First-principles data

Within MACE-MPA-0 (machine-learned potential), Ag2Cl6PbSn (R3) is found to have a formation enthalpy of -0.95 eV atom⁻¹. Ta4MnSi (P4/mcc) was studied in DFT-PBEsol, where its mean atomic volume equals 15.8 A^3/atom. Within TASK, a sheet of W2SeTe3 (Pmc21) (2 layers) is found to have a theoretical direct gap Eg,dir of 1.020 eV. a BiTeY2(11-20) slab (R-3m) (10.9 Å thick) was studied in DFT-r2SCAN, where its theoretical band-gap energy equals 0.00 eV.